1. Na3FeS3 (space group P2_1/c): r2SCAN bulk modulus 29 GPa
2. Ru2PtGa3 (space group Cmmm): r2SCAN bulk modulus 218 GPa
3. Zr4IrPd3 (space group Pm): r2SCAN bulk modulus 152 GPa
4. TiReSi (space group P-62m): r2SCAN bulk modulus 238 GPa